First-principles data

clean Ni(111) surface, etch step HBr(g) → Br (on 3 Ni) + H (on 3 Ni) (HBr breaking its H-Br bond), 0.83 nm² cell; rev-vdW-DF2//r²SCAN+rVV10 (remark: not checked against measurements); reaction energy (from the separated reactants to the product): -2.10 eV
TaN (P-62m), Re interstitial defect (Re_i); r²SCAN (remark: not checked against measurements; may not be converged with the cell's size); solution energy (against bulk Re): 9.41 eV
two N atoms substituting for neighbouring Te atoms in the same atomic plane of free-standing monolayer 2H-MoTe2; r²SCAN+rVV10+SOC (remark: such values missed their lab check); transition level above valence band (+1/0): -0.24 eV; transition level below conduction band (+1/0): 1.28 eV; transition level relative to the vacuum level (+1/0): -5.19 eV; transition level above valence band (0/-1): 0.67 eV; transition level below conduction band (0/-1): 0.37 eV; transition level relative to the vacuum level (0/-1): -4.28 eV
IrO2 (P4_2/mnm), Hf on the Ir site (Hf_Ir); optB86b-vdW on r²SCAN geometries (remark: not checked against measurements); solution energy (against bulk Hf and bulk Ir): -7.05 eV
reaction Al(CH3CH(CH2)CH3)2I* → Al(CH3CH(CH2)CH3)I* + CH3CH(CH2)CH3* on Al/Cu-terminated θ-CuAl2(101); rev-vdW-DF2 (remark: this method missed its lab check); activation barrier from the adsorbed reactant: 0.22 eV; energy of the transition state relative to the gas-phase reactant: -1.27 eV
amorphous Ga-Zn oxide (Ga:Zn = 2:1), O atom (bonded to 2 Ga and 1 Zn at 1.79 to 2.02 Å), defect-free, quenched sample 5; LAK on r²SCAN geometries (remark: such values missed their lab check; a learned potential made the glass); quadrupole coupling C_Q of ¹⁷O: 5.13 MHz
the reaction CH3CCH* → CH2CCH* + H* on Co/Si-terminated CoSi2(110); harmonic transition-state theory on optB88-vdW//rev-vdW-DF2 (remark: the same calculation in rev-vdW-DF2 missed its lab check on barriers); log10 of the forward rate constant in s⁻¹ (200 °C): 1.7; log10 of the forward rate constant in s⁻¹ (300 °C): 3.7; log10 of the forward rate constant in s⁻¹ (400 °C): 5.1; log10 of the backward rate constant in s⁻¹ (300 °C, per site at unit coverages): 7.9; log10 of the reaction probability per collision from the gas (300 °C): 0.0
amorphous Ga2O3, Ga atom (bonded to 4 O at 1.79 to 1.89 Å) (the lower in coupling of 2 such), defect-free, quenched sample 6; r²SCAN with semicore states (remark: such values missed their lab check; a learned potential made the glass); quadrupole coupling C_Q of ⁷¹Ga: -20.7 MHz
amorphous mixed oxide of indium, gallium and zinc in the atomic proportions 3:1:2, In atom (bonded to 7 O; 2.46 Å from the defect) at an O vacancy holding two H (charge +2; as one H on metal and a hydroxyl; the missing O was bonded to 1 In and 2 Zn; nearest metals Zn at 1.9 Å, Zn at 2.0 Å, In at 2.1 Å, In at 3.3 Å and Ga at 3.4 Å); r²SCAN (remark: not checked against measurements; a learned potential made the glass; without the cell's charged background, about 0.2 eV higher per unit of positive charge; with the core hole its sign may differ); initial-state In 1s binding-energy shift (relative to its element's mean in the defect-free film): 0.15 eV; initial-state In 1s binding-energy shift (relative to the same atom without the defect): 0.03 eV
elementary step SiH3CH3* → SiH2CH3* + H* on the Si termination of Mo3Si(110) at 8.9 nm⁻² Cl precoverage, 1.35 nm² cell; harmonic transition-state theory on rev-vdW-DF2 (remark: this method missed its lab check on clean surfaces' barriers; the layer rearranges into a higher form than its reference, and a lower one may exist; only an estimate, as no saddle converged); log10 of the forward rate constant in s⁻¹ (200 °C): 0.3; log10 of the forward rate constant in s⁻¹ (300 °C): 2.0; log10 of the forward rate constant in s⁻¹ (400 °C): 3.3; log10 of the backward rate constant in s⁻¹ (300 °C, per site at unit coverages): 8.6; log10 of the reaction probability per collision from the gas (300 °C, if the layer doesn't block it): -11.1
α-SiO2 (quartz) (10-10) with 7.6 vicinal Si–OH per nm², etch step (*O)Si(OH)3 + H2O(g) → *OH + Si(OH)4(g) (H2O breaking the last Si-O back bond; once the site has reacted with 2 H2O), 1.31 nm² cell; RPBE//r²SCAN+rVV10 (remark: not checked against measurements); adsorption energy before reaction (negative if bound): -0.36 eV; reaction energy (from the separated reactants to the separated products): -0.10 eV; reaction energy (from the separated reactants to the adsorbed products, before desorption): -0.12 eV; desorption energy of the gaseous product: 0.02 eV
the gas-phase protolysis GeCl2(OCH3)2 + CH3OH → GeCl(OCH3)3 + HCl; r²SCAN-D4//ωB97X-D3(BJ); reaction enthalpy at 298 K: 24.2 kJ/mol
clean Cu(111) surface, surface Cu atom (bonded to 9 Cu, and to Co of the adsorbate; level with the adsorbate-free surface's top heavy atom; one of 2 alike) beside the adsorbed product of the step CoCp(CO)2 → Co(C5H5)(CO)* + CO*, coverage 1.14 per nm²; r²SCAN on r²SCAN+rVV10 geometries (remark: not fully relaxed in its magnetic state; the product may have lower forms); Bader charge of Cu (ground state): -0.02 e; Bader charge of Cu (with the core hole, counting its charge): 0.49 e
added Si atom in a-Hf41Si11N48, relaxed from the largest voids, mean over sites; RPBE on r²SCAN geometries (remark: not checked against measurements; a learned potential made the glass); solution energy (against bulk Si): 0.95 eV
ScAl7N8 (Cm), Au on Sc's site, an ordered alloy; r²SCAN; distance from the Au atom to its nearest neighbour, N (charge -2): 2.16 Å; displacement of the Au atom from the lattice site (charge -2): 0.36 Å
amorphous InGaO_x (In/Ga = 1/5), O atom (bonded to 3 Ga; 2.64 Å from the defect) at interstitial H (charge +1; as a hydroxyl; nearest metals Ga at 2.4 Å, Ga at 2.5 Å, Ga at 2.7 Å, Ga at 2.7 Å and In at 3.5 Å); r²SCAN (remark: not checked against measurements; a learned potential made the glass; includes a lasting rearrangement of the glass; without the cell's charged background, about 0.2 eV higher per unit of positive charge; with the core hole its sign may differ); initial-state O 1s binding-energy shift (relative to its element's mean in the defect-free film): -0.15 eV; initial-state O 1s binding-energy shift (relative to the same atom without the defect): -0.04 eV
ordered Ga0.125Al0.875N (Cm), Ce on the Al site (Ce_Al), an ordered alloy, on the 4b site with 4 N neighbours at a mean 1.89 Å, with the pure elements as reservoirs; r²SCAN with HSE06 band edges (remark: not converged with the cell's size; not checked against measurements); formation energy with Fermi level in mid gap: 2.72 eV; most stable charge with Fermi level in mid gap: 1 e
hydroxylated wurtzite ZnO(0001), with 5.6 bridging OH per nm², intact adsorbed ClF3, coverage 0.92 per nm²; r²SCAN on r²SCAN+rVV10 geometries (remark: the slab has an unscreened polarization field; partly dissociated, with a bond stretched by over 18%; at best metastable, as a reacted form is lower; a bond of the surface opens); shift of the vacuum level by the adsorbate (relative to the adsorbate-free surface): 1.71 eV
amorphous InGaZnO4 with 6.9 OH per nm², band of the symmetric Sn-C stretch of CH3 bonded to Sn (one mode per cell) at the reacting site after the step O-SnMe3* + H2O → O-SnMe2(OH)* + CH4 (earlier: SnMe4 binds at O-H and loses Me as CH4), 1.2 nm² cell; GGA-PBEsol (remark: one small patch, and a learned potential made the glass; another conformer than in r2SCAN+rVV10; the product may have lower forms); mean length of the stretching bonds: 2.125 Å
Zn in place of Ga at the 180° domain wall on (21-30) in wurtzite GaN, an IDB* with a kink every 2½ cells, whose step moves those kinks, charge -1, one defect per 87 Å² of wall; HSE06 on r²SCAN+rVV10 geometries (remark: not checked against measurements; uncorrected for its images' field, which can attract the wall); barrier for the wall to step through the defect (easier direction): 1.077 eV; barrier for the wall to step through the defect (harder direction): 1.080 eV; highest overall climb for the wall to pass the defect (easier direction): 1.255 eV; highest overall climb for the wall to pass the defect (harder direction): 1.299 eV
zircon-type ZrSiO4, Si vacancy (V_Si), net spin 1 μB at charge -3 and 0 μB at charge -4; DD-r²SCAN (remark: one charge is never the lowest (negative U); from an extrapolated curve; such barriers missed their lab check, and real ones can be far lower); classical capture barrier from the configuration-coordinate curves (hole capture at charge -4): 0.68 eV
periclase (MgO), Ga–vacancy complex (Ga_Mg–V_Mg), charge +1, spin 1, about C2v symmetry, nucleus: Mg with 6 O at 2.01 to 2.23 Å, 2.23 Å from the atom with the most spin, mean of 2 alike; DD-PBE0 on HSE06 geometries (remark: the isotropic part lacks core polarization); isotropic ²⁵Mg hyperfine coupling a: 2.52 MHz; axial ²⁵Mg hyperfine coupling b (A∥ = a + 2b): -0.48 MHz
bare InAs (110) substrate, Al atom (in C2H6Al; bonded to 2 C, and to 2 As of the surface) of the adsorbed product of the step AlMe3 → AlMe2* + Me*, coverage 0.64 per nm²; PBEsol ΔSCF on r²SCAN+rVV10 geometries (remark: its lab check passed, but had no case like this; its calibration, in a metal, may not carry over; the product may have lower forms); core-level Al 2p3/2 binding energy (from the vacuum level of the adsorbate-free surface, calibrated to one measured line): 77.76 eV
amorphous mixed oxide of indium, gallium and zinc in the atomic proportions 2:1:3, O atom (bonded to 4 Zn at 1.85 to 2.03 Å), defect-free, quenched sample 5; LAK on r²SCAN geometries (remark: such values missed their lab check; a learned potential made the glass; the sign means little, as η is near 1); quadrupole coupling C_Q of ¹⁷O: 1.81 MHz